Calculated properties

Task: estimate the optB88-vdW result for Cu$_{7}$Co$_{7}$Ru$_{2}$ [P3m1, no. 156].
Answer: density of states within about 0.4 eV of the Fermi level 0.871 states/eV per atom, spin polarisation near the Fermi level -39.27 % and largest spin moment on one atom 1.614 μB